Computed values

| Formula | System | Functional | Remark | per-cell infrared absorption intensity for light polarized normal to the surface [km/mol] |
|---|---|---|---|---|
| α-cristobalite SiO2(101) with 4.9 single silanols per nm² | band of the antisymmetric Hf-Cl stretch of Cl bonded to Hf (one mode per cell) at the reacting site after the step Ga-O-H* + HfCl4 → Ga-O-HfCl3* + HCl (earlier: GaMe3 binds at O-H and loses Me as CH4, then H2O replaces the grafted group's Me with OH, releasing CH4 (twice)), 1.6 nm² cell | r²SCAN+rVV10 | not checked against measurements; the product may have lower forms; less sure, as it couples to atoms that were held | 1.7 |
| otherwise H-covered Si(001)-2×1 | band of the Si-H stretch of SiH2 bonded to C and Cl (2 modes per cell) at the reacting site after the step SiH2Cl2(g) → SiH2Cl* + Cl* (at the two atoms of one dimer (bare Si and bare C)), 2.4 nm² cell | GGA-PBEsol | not checked against measurements; the product may have lower forms | 4.2 |